compound  symmetry  functional  atomic volume [Å^3/atom]
Rb₂CuHCl₆  I4/mmm  r2SCAN+rVV10  24.1
Ca2NiPtN  P4/mmm  DFT (r2SCAN)  17.3
Ba9Mg4N  I4/m  DFT (r2SCAN)  45.6
Y₁₀Al₃Bi₃  P-62m  DFT (r2SCAN)  28.4
CmB4O8  C2/c  DFT (r2SCAN)  8.6
SrPtAl4  Cmcm  DFT (r2SCAN)  19.8
SmPdIn  P-62m  DFT (r2SCAN)  22.5
BaHfSe₃  C222₁  r2SCAN+rVV10  28.0